Computed values

GAM predicts that rhombohedral Hg4PbSe2Te3 (R3m) has a formation enthalpy of -0.1 eV/atom.